Calculated properties

## half-Heusler BiErPt, (001) in-plane biaxial strain of +1%
hybrid DFT (HSE06) results
net magnetic moment μ: 1.00 Bohr magnetons per atom

## Fe3PPd (Pm-3m)
DFT (r2SCAN) results
net magnetic moment μ: 1.73 Bohr magnetons per atom